Simulation summary

compound & system & theory & remark & energy (enthalpy) relative to AbBcBbA BcCaCcB stacking [meV per unit cell] & interlayer spacing between the facing atomic planes [Å] & electrostatic potential step (vacuum above minus below) [mV] \\
\hline
a parallel bilayer of WSi2N4 with its upper layer shifted 5/12 of the cell's long diagonal from AbBcBbA AbBcBbA stacking & under a vertical pressure of 8 GPa, sites lettered from the bottom, anions in capitals, AbBcBbA BcCaCcB is at 1/3 & r²SCAN+rVV10 & not checked against measurements & 20.71 & 2.634 & 239.6 \\